Simulation summary

A (010) slab of potassium chloride KCl2 (space group C2/m) (8.7 Å thick film) was studied in DFT (r2SCAN), where its ionization energy equals 6.22 eV.

Cu2InO4 (space group I41/a) was studied in BEEF-vdW, where its density of states within about 0.4 eV of the Fermi level equals 0.416 states/eV per atom, its spin polarisation near the Fermi level equals 24.58 % and its largest spin moment on one atom equals 0.165 μB.

Within hybrid DFT (HSE06), a nanosheet of ordered W0.4Mo0.6S1.8Se0.2 (remark: doubtful) is found to have an ionization energy of 6.09 eV.

Within DFT (LDA), a neutral Ag-on-Al antisite (site 2 of 2) in Ag2Al (space group P-62m) (27-atom cell) (remark: doubtful) is found to have a density of states within about 0.4 eV of the Fermi level of 0.198 states/eV per atom.

Within GAM, the (11-20) surface of Cs2PbF6 (space group P-3m1) (12.8 Å film) is found to have an electron affinity of 4.24 eV.

Within HISS, a neutral Pt-on-Pd antisite in Ti2Pt3Pd3 (space group P63/mmc) (48-atom cell) is found to have a density of states within about 0.4 eV of the Fermi level of 0.178 states/eV per atom.

Within DFT-PBEsol, RuCoCu2Al6 intermetallic (space group P3m1) is found to have a bulk modulus of 133 GPa.

BaMnP2S8 (space group P-3) was studied in DFT-PBEsol (remark: doubtful), where its mean electron mass equals 0.43 m_e.

Within hybrid DFT (HSE06), Pb3Sn2Se2Te3 (space group R3m) is found to have a lattice constant a of 4.464 Å, a lattice constant c of 54.69 Å, a density of 7.387 g/cm³, a mean distance to the nearest neighbour of 3.121 Å and a shortest distance between two atoms of 3.034 Å.

A (11-20) slab of silver aluminium selenide (AgAlSe2) (space group R-3m) (7.4 Å thick film) was studied in DFT-PBEsol, where its surface energy equals 0.29 J/m2.

Ti-site vanadium in titanium iron aluminum silicide Ti3FeAl3Si2 (space group P-62m) (16.7% V substitution) was studied in SCAN, where its density of states within about 0.4 eV of the Fermi level equals 0.673 states/eV per atom.

Mg2Sc2Pt3 (space group R-3m) was studied in DFT (r2SCAN), where its density of states within about 0.4 eV of the Fermi level equals 0.463 states/eV per atom.

Within hybrid DFT (HSE06), Ta-site Zr in TaVAl6 intermetallic (space group P4/mmm) (on 1 of 4 sublattice sites) is found to have a density of states within about 0.4 eV of the Fermi level of 0.161 states/eV per atom.

Ti-site Mn in ilmenite-type nickel(II) titanate (25% Mn substitution) was studied in LAK (remark: not the ground state; doubtful: the moment doesn't fit the electron count, so bands are partly filled on this k-mesh), where its net spin moment of the cell equals 8.453 μB and its largest spin moment on one atom equals 1.664 μB.

A neutral Sc-on-Sn antisite in ScPt9Sn2 intermetallic (space group P4/mmm) (simulation box of 24 atoms) was studied in DFT (r2SCAN), where its mean outward shift of the defect site's first shell of neighbours equals -0.019 Å and its largest shift of a host atom equals 0.030 Å.

A (010) slab of ordered GaP0.2As0.6Sb0.2 (space group Cm) (4.0 Å thick film) was studied in hybrid DFT (HSE06), where its ionization energy equals 5.61 eV.